crystal; method; result
Cmm2 V2MoO8(010) on P63/mmc WS2(0001); r²SCAN+rVV10 with HSE06 band edges; "valence band offset ΔEv (positive if lower in WS2) -1.75 eV; conduction band offset ΔEc (positive if lower in WS2) -1.31 eV"
CsPbF3 (100) (Pm-3m)/Te (10-10) (P3121) heterojunction; r²SCAN+rVV10 with HSE06 band edges; valence band offset ΔEv (positive if lower in Te) 0.39 eV
AlGaN2 (010) (Pmc21) [wurtzite (10-10)]/AgGaSe2 (103) (I-42d) heterojunction; r²SCAN+rVV10 with HSE06 band edges; "valence band offset ΔEv (positive if lower in AgGaSe2) -0.99 eV; conduction band offset ΔEc (positive if lower in AgGaSe2) 2.01 eV"
GaSe (0001) (P-6m2)/MgSe2 (100) (Pa-3) heterojunction; r²SCAN+rVV10 with HSE06 band edges; "valence band offset ΔEv (positive if lower in MgSe2) 0.38 eV; conduction band offset ΔEc (positive if lower in MgSe2) -0.51 eV"
InGaAs2 (001) (P-4m2) [zincblende (100)]/MgSe (100) (Fm-3m) heterojunction; r²SCAN+rVV10 with HSE06 band edges; "valence band offset ΔEv (positive if lower in MgSe) 1.43 eV; conduction band offset ΔEc (positive if lower in MgSe) -0.55 eV"
PdS2 (001) (Pbca)/BaO (100) (Fm-3m) heterojunction; r²SCAN+rVV10 with HSE06 band edges; "valence band offset ΔEv (positive if lower in BaO) 0.04 eV; conduction band offset ΔEc (positive if lower in BaO) -2.28 eV"
Pa-3 PtAs2(100) on Pnma MoO3(100); r²SCAN+rVV10 with HSE06 band edges; valence band offset ΔEv (positive if lower in MoO3) 2.33 eV
WSe2 (0001) (P63/mmc)/AgLaOS (001) (P4/nmm) heterojunction; r²SCAN+rVV10 with HSE06 band edges; "valence band offset ΔEv (positive if lower in AgLaOS) -0.66 eV; conduction band offset ΔEc (positive if lower in AgLaOS) -1.64 eV"